First-principles data

NaTl3Br4 in Cmmm, +3% uniaxial strain along [010]
functional: r²SCAN
d_max from Na to its first coordination shell: 3.196 Å
avg. transverse strain εT: -0.407 %

KNaTl2I4 (potassium sodium thallium iodide) in P2/m, No. 10, +3% uniaxial strain along [100]
functional: r²SCAN
d_max from Na to its first coordination shell: 3.378 Å
avg. transverse strain εT: -1.031 %

Na2CuAg3Cl6 (sodium copper silver chloride) in C2, No. 5, -1.2% biaxial strain in the (100) plane
functional: GGA-PBEsol
d_max from Na to its first coordination shell: 2.669 Å
relative change in the (100) interplanar spacing: 1.756 %

Na2H2ClF3 in Pm, No. 6, +4.5% biaxial strain in the (001) plane
functional: HSE
d_max from Na to its first coordination shell: 2.985 Å
relative change in the (001) interplanar spacing: -2.599 %